Computed values

Al2MgCaBa2F14 [C2/c, #15] by r²SCAN shifted to the HSE06 gap → photon energy hν at the 1 per micron onset of direct absorption 9.96 eV, calculated offset of the absorption onset above the band gap 0.20 eV, photon energy hν at the 10 per micron onset of direct absorption 10.81 eV, linear absorption coefficient (direct transitions, 589 nm) 0.00 per μm, η_max of an ideal 0.5 μm thick solar cell (direct transitions only) 0.0 %
Sn2WO5 [P21/c] by r²SCAN+rVV10 shifted to the HSE06 gap → photon energy hν at the 1 per micron onset of direct absorption 2.95 eV, calculated offset of the absorption onset above the band gap 0.09 eV, photon energy hν at the 10 per micron onset of direct absorption 3.25 eV, linear absorption coefficient (direct transitions, 589 nm) 0.00 per μm, η_max of an ideal 0.5 μm thick solar cell (direct transitions only) 5.1 %
Ag2Cs3F9 [P-3m1, #164] by r²SCAN shifted to the HSE06 gap → photon energy hν at the 1 per micron onset of direct absorption 2.90 eV, calculated offset of the absorption onset above the band gap 0.01 eV, photon energy hν at the 10 per micron onset of direct absorption 2.90 eV, linear absorption coefficient (direct transitions, 589 nm) 0.00 per μm, η_max of an ideal 0.5 μm thick solar cell (direct transitions only) 5.8 %
uranium tetrafluoride oxide [R3m, #160] by r²SCAN shifted to the HSE06 gap → photon energy hν at the 1 per micron onset of direct absorption 4.84 eV, calculated offset of the absorption onset above the band gap 0.06 eV, photon energy hν at the 10 per micron onset of direct absorption 5.33 eV, linear absorption coefficient (direct transitions, 589 nm) 0.00 per μm, η_max of an ideal 0.5 μm thick solar cell (direct transitions only) 0.0 %
Tb2SiO4Se [Pbcm] by r²SCAN shifted to the HSE06 gap (remark: 4f levels left out) → photon energy hν at the 1 per micron onset of direct absorption 3.80 eV, calculated offset of the absorption onset above the band gap 0.10 eV, photon energy hν at the 10 per micron onset of direct absorption 3.94 eV, linear absorption coefficient (direct transitions, 589 nm) 0.00 per μm, η_max of an ideal 0.5 μm thick solar cell (direct transitions only) 0.3 %
Sr2RaF6 [I4/mmm, #139] by r²SCAN shifted to the HSE06 gap → photon energy hν at the 1 per micron onset of direct absorption 8.27 eV, calculated offset of the absorption onset above the band gap 0.29 eV, photon energy hν at the 10 per micron onset of direct absorption 9.82 eV, linear absorption coefficient (direct transitions, 589 nm) 0.00 per μm, η_max of an ideal 0.5 μm thick solar cell (direct transitions only) 0.0 %
C10H8N2O7P2Sn3 [P-1, #2] by r²SCAN+rVV10 shifted to the HSE06 gap → photon energy hν at the 1 per micron onset of direct absorption 2.86 eV, calculated offset of the absorption onset above the band gap 0.17 eV, photon energy hν at the 10 per micron onset of direct absorption 3.63 eV, linear absorption coefficient (direct transitions, 589 nm) 0.00 per μm, η_max of an ideal 0.5 μm thick solar cell (direct transitions only) 5.3 %
LuTmCs2S4 [P-3m1, #164] by r²SCAN+rVV10 shifted to the HSE06 gap (remark: 4f levels left out) → photon energy hν at the 1 per micron onset of direct absorption 3.87 eV, calculated offset of the absorption onset above the band gap 0.83 eV, photon energy hν at the 10 per micron onset of direct absorption 4.01 eV, linear absorption coefficient (direct transitions, 589 nm) 0.00 per μm, η_max of an ideal 0.5 μm thick solar cell (direct transitions only) 0.1 %
K3B12H12Br [R-3m, #166] by r²SCAN shifted to the HSE06 gap → photon energy hν at the 1 per micron onset of direct absorption 6.38 eV, calculated offset of the absorption onset above the band gap 0.20 eV, photon energy hν at the 10 per micron onset of direct absorption 7.17 eV, linear absorption coefficient (direct transitions, 589 nm) 0.00 per μm, η_max of an ideal 0.5 μm thick solar cell (direct transitions only) 0.0 %
FrBrF2 [R-3m, #166] by r²SCAN shifted to the HSE06 gap → photon energy hν at the 1 per micron onset of direct absorption 6.77 eV, calculated offset of the absorption onset above the band gap 1.90 eV, photon energy hν at the 10 per micron onset of direct absorption 7.04 eV, linear absorption coefficient (direct transitions, 589 nm) 0.00 per μm, η_max of an ideal 0.5 μm thick solar cell (direct transitions only) 0.0 %
HgC4N2H4Cl2 [C2/m] by r²SCAN+rVV10 shifted to the HSE06 gap → photon energy hν at the 1 per micron onset of direct absorption 3.80 eV, calculated offset of the absorption onset above the band gap 0.31 eV, photon energy hν at the 10 per micron onset of direct absorption 3.97 eV, linear absorption coefficient (direct transitions, 589 nm) 0.00 per μm, η_max of an ideal 0.5 μm thick solar cell (direct transitions only) 0.3 %
CoFr2Se2 [Ibam, #72] by r²SCAN+rVV10 shifted to the HSE06 gap → photon energy hν at the 1 per micron onset of direct absorption 2.94 eV, calculated offset of the absorption onset above the band gap 0.15 eV, photon energy hν at the 10 per micron onset of direct absorption 3.01 eV, linear absorption coefficient (direct transitions, 589 nm) 0.00 per μm, η_max of an ideal 0.5 μm thick solar cell (direct transitions only) 5.0 %
C4H6CuO6 [P21/c, #14] by r²SCAN+rVV10 shifted to the HSE06 gap → photon energy hν at the 1 per micron onset of direct absorption 4.46 eV, calculated offset of the absorption onset above the band gap 0.20 eV, photon energy hν at the 10 per micron onset of direct absorption 4.51 eV, linear absorption coefficient (direct transitions, 589 nm) 0.00 per μm, η_max of an ideal 0.5 μm thick solar cell (direct transitions only) 0.0 %
CrTbTeO6 [P-31c, #163] by r²SCAN+U shifted to the HSE06 gap (remark: 4f levels left out) → photon energy hν at the 1 per micron onset of direct absorption 4.78 eV, calculated offset of the absorption onset above the band gap 0.30 eV, photon energy hν at the 10 per micron onset of direct absorption 4.97 eV, linear absorption coefficient (direct transitions, 589 nm) 0.00 per μm, η_max of an ideal 0.5 μm thick solar cell (direct transitions only) 0.0 %
Ba2BN2H [Pnma, #62] by r²SCAN shifted to the HSE06 gap → photon energy hν at the 1 per micron onset of direct absorption 3.81 eV, calculated offset of the absorption onset above the band gap 0.39 eV, photon energy hν at the 10 per micron onset of direct absorption 3.93 eV, linear absorption coefficient (direct transitions, 589 nm) 0.00 per μm, η_max of an ideal 0.5 μm thick solar cell (direct transitions only) 0.3 %
Ga2FeCl8 [C2/c, #15] by r²SCAN+U+rVV10 shifted to the HSE06 gap → photon energy hν at the 1 per micron onset of direct absorption 4.74 eV, calculated offset of the absorption onset above the band gap 0.83 eV, photon energy hν at the 10 per micron onset of direct absorption 5.41 eV, linear absorption coefficient (direct transitions, 589 nm) 0.00 per μm, η_max of an ideal 0.5 μm thick solar cell (direct transitions only) 0.0 %
RbHTeOF4 [C2/c, #15] by r²SCAN shifted to the HSE06 gap → photon energy hν at the 1 per micron onset of direct absorption 6.88 eV, calculated offset of the absorption onset above the band gap 0.29 eV, photon energy hν at the 10 per micron onset of direct absorption 6.96 eV, linear absorption coefficient (direct transitions, 589 nm) 0.00 per μm, η_max of an ideal 0.5 μm thick solar cell (direct transitions only) 0.0 %
Mn2Tl3LiCl8 [P-3m1, #164] by r²SCAN+U+rVV10 shifted to the HSE06 gap → photon energy hν at the 1 per micron onset of direct absorption 4.91 eV, calculated offset of the absorption onset above the band gap 0.08 eV, photon energy hν at the 10 per micron onset of direct absorption 5.35 eV, linear absorption coefficient (direct transitions, 589 nm) 0.00 per μm, η_max of an ideal 0.5 μm thick solar cell (direct transitions only) 0.0 %
tellurium(IV) oxide [Ima2, #46] by r²SCAN shifted to the HSE06 gap → photon energy hν at the 1 per micron onset of direct absorption 4.03 eV, calculated offset of the absorption onset above the band gap 0.10 eV, photon energy hν at the 10 per micron onset of direct absorption 4.04 eV, linear absorption coefficient (direct transitions, 589 nm) 0.00 per μm, η_max of an ideal 0.5 μm thick solar cell (direct transitions only) 0.0 %
ordered Rb0.5K1.5S [Pmc21, #26] by r²SCAN+rVV10 shifted to the HSE06 gap → photon energy hν at the 1 per micron onset of direct absorption 3.54 eV, calculated offset of the absorption onset above the band gap 0.13 eV, photon energy hν at the 10 per micron onset of direct absorption 4.34 eV, linear absorption coefficient (direct transitions, 589 nm) 0.00 per μm, η_max of an ideal 0.5 μm thick solar cell (direct transitions only) 1.1 %
Ge3Si2O25P6 [P-31c, #163] by r²SCAN shifted to the HSE06 gap → photon energy hν at the 1 per micron onset of direct absorption 7.31 eV, calculated offset of the absorption onset above the band gap 0.69 eV, photon energy hν at the 10 per micron onset of direct absorption 7.85 eV, linear absorption coefficient (direct transitions, 589 nm) 0.00 per μm, η_max of an ideal 0.5 μm thick solar cell (direct transitions only) 0.0 %
lecontite (NH4NaSO4·2H2O) by r²SCAN+rVV10 shifted to the HSE06 gap → photon energy hν at the 1 per micron onset of direct absorption 8.00 eV, calculated offset of the absorption onset above the band gap 0.97 eV, photon energy hν at the 10 per micron onset of direct absorption 9.05 eV, linear absorption coefficient (direct transitions, 589 nm) 0.00 per μm, η_max of an ideal 0.5 μm thick solar cell (direct transitions only) 0.0 %
Nb4Ti3Ba8O24 [P3m1, #156] by r²SCAN shifted to the HSE06 gap → photon energy hν at the 1 per micron onset of direct absorption 3.96 eV, calculated offset of the absorption onset above the band gap 0.39 eV, photon energy hν at the 10 per micron onset of direct absorption 4.36 eV, linear absorption coefficient (direct transitions, 589 nm) 0.00 per μm, η_max of an ideal 0.5 μm thick solar cell (direct transitions only) 0.2 %
ReSbOF10 [Cmmm, #65] by r²SCAN+rVV10 shifted to the HSE06 gap → photon energy hν at the 1 per micron onset of direct absorption 4.43 eV, calculated offset of the absorption onset above the band gap 0.05 eV, photon energy hν at the 10 per micron onset of direct absorption 5.33 eV, linear absorption coefficient (direct transitions, 589 nm) 0.00 per μm, η_max of an ideal 0.5 μm thick solar cell (direct transitions only) 0.0 %